First-principles data

The reaction O-H* + Ru(EtCp)2 → O-Ru(EtCp)* + EtCpH (Ru(EtCp)2 = bis(ethylcyclopentadienyl)ruthenium) at a full inhibitor layer of trimethoxy(propyl)silane (bound by Si(nPr)(OMe)3 + H* → SiC5H13O2* + CH4O; 2.8 per nm²), less one molecule per cell, on a-SiO2 (4.1 OH/nm²) (surface cell area 1.45 nm²) was studied in optB88-vdW//r2SCAN+rVV10 (remark: not checked against measurements; one patch of a glass that a learned potential made; the slab has a lower form), where its ΔE‡ relative to the separated reactants equals 1.09 eV, its ETS − EIS, with the adsorbed state as initial state (IS) equals 2.19 eV, its final-state energy with products adsorbed, relative to reactants at infinite separation equals 0.26 eV and its reaction energy to the fully separated products, referenced to the separated reactants equals 1.78 eV. The reaction O-H* + Hf(NMe2)4 → O-Hf(NMe2)3* + HNMe2 (Hf(NMe2)4 = tetrakis(dimethylamido)hafnium) at a full inhibitor layer of trimethoxy(propyl)silane (bound by Si(nPr)(OMe)3 + H* → SiC5H13O2* + CH4O; 2.5 per nm²), less one molecule per cell, on a-HfO2 (6.7 OH/nm²) (surface cell area 1.19 nm²) was studied in HSE06-D3(BJ)//r2SCAN+rVV10 (remark: not checked against measurements; one patch of a glass that a learned potential made; the top may be a constrained point on the way into the layer), where its ΔE‡ relative to the separated reactants equals -0.26 eV and its ΔE‡ shift of the TS level by the inhibitor (inhibited − uninhibited, best site on each) equals 1.79 eV. Within r2SCAN+rVV10, the reaction HfCp(NMe2)3 → Hf(C5H5)(NMe2)2* + NMe2* (HfCp(NMe2)3 = (cyclopentadienyl)tris(dimethylamido)hafnium) at a full inhibitor layer of 1-hexyne (bound by BuCCH → C6H9* + ½ H2; 6.3 per nm²) on clean ruthenium (0001) surface (surface cell area 1.57 nm²) (remark: not checked against measurements; a surface atom is drawn up, over an unknown barrier; from a constrained structure, not a true saddle) is found to have a ΔE‡ relative to the separated reactants of 9.17 eV, an ETS − EIS, with the adsorbed state as initial state (IS) of 9.80 eV and a ΔE‡ shift of the TS level by the inhibitor (inhibited − uninhibited, best site on each) of 11.66 eV. Within rev-vdW-DF2//r2SCAN+rVV10, the reaction O-H* + HfCl4 → O-HfCl3* + HCl at a full inhibitor layer of butanethiol (bound by BuSH + OH* → C4H9S* + H2O; 5.2 per nm²), less one molecule per cell, on amorphous InGaZnO4 with 6.9 OH per nm² (1.16 nm² cell) (remark: not checked against measurements; from a constrained structure, not a true saddle; one patch of a glass that a learned potential made; the slab has a lower form; the true top may be higher) is found to have a ΔE‡ relative to the separated reactants of 0.01 eV, an ETS − EIS, with the adsorbed state as initial state (IS) of 0.66 eV and a ΔE‡ shift of the TS level by the inhibitor (inhibited − uninhibited, best site on each) of 1.45 eV. The reaction [C2H3O2]* + HfCpCl3 → Cl* + [C2H3O2]Hf(C5H5)Cl2 (HfCpCl3 = trichloro(cyclopentadienyl)hafnium) at a full inhibitor layer of acetic acid (bound by AcOH + NH2* → C2H3O2* + NH3; 4.3 per nm²) on amorphous Si3N4 film surface with NH2 and NH site densities of 4.3 and 4.3 nm⁻², respectively (surface cell area 1.16 nm²) was studied in optB88-vdW//r2SCAN+rVV10 (remark: not checked against measurements; from a constrained structure, not a true saddle; its edge-sharing tetrahedra may be unusually reactive; one patch of a glass that a learned potential made; the slab has a lower form; the true top may be higher), where its ΔE‡ relative to the separated reactants equals 0.21 eV and its ETS − EIS, with the adsorbed state as initial state (IS) equals 1.26 eV. The reaction Mo(NtBu)2(NMe2)2 → Mo(NtBu)2(NMe2)* + NMe2* (Mo(NtBu)2(NMe2)2 = bis(tert-butylimido)bis(dimethylamido)molybdenum) at a full inhibitor layer of acetic acid (bound by AcOH → C2H3O2* + ½ H2; 5.6 per nm²) on clean TiN(100) (surface cell area 1.78 nm²) was studied in rev-vdW-DF2//r2SCAN+rVV10 (remark: not checked against measurements; a higher saddle may lie on the way; a surface atom is drawn up, over an unknown barrier; from a constrained structure, not a true saddle; the inhibitors move aside, over an unknown barrier), where its ΔE‡ relative to the separated reactants equals 3.31 eV and its ΔE‡ shift of the TS level by the inhibitor (inhibited − uninhibited, best site on each) equals 5.49 eV. The reaction AlCl3 → AlCl2* + Cl* at a full inhibitor layer of aniline (bound by aniline → C6H6N* + ½ H2; 2.0 per nm²) on clean tungsten (110) surface (surface cell area 1.48 nm²) was studied in optB88-vdW//r2SCAN+rVV10 (remark: not checked against measurements), where its ΔE‡ relative to the separated reactants equals -2.28 eV, its ETS − EIS, with the adsorbed state as initial state (IS) equals 0.22 eV and its final-state energy with products adsorbed, relative to reactants at infinite separation equals -2.61 eV. The reaction Ru(tmm)(CO)3 → C7H5O3Ru* + H* (by C-H scission; Ru(tmm)(CO)3 = tricarbonyl(trimethylenemethane)ruthenium) at a full inhibitor layer of butylphosphonic acid (bound by BuPO3H2 → PC4H10O3* + ½ H2; 5.9 per nm²), less one molecule per cell, on clean molybdenum (110) surface (surface cell area 1.54 nm²) was studied in optB88-vdW//r2SCAN+rVV10 (remark: not checked against measurements; from a constrained structure, not a true saddle; the inhibitors move aside, over an unknown barrier; the reference layer relaxed to a lower form), where its ΔE‡ relative to the separated reactants equals 5.35 eV, its ETS − EIS, with the adsorbed state as initial state (IS) equals 5.89 eV and its ΔE‡ shift of the TS level by the inhibitor (inhibited − uninhibited, best site on each) equals 9.63 eV.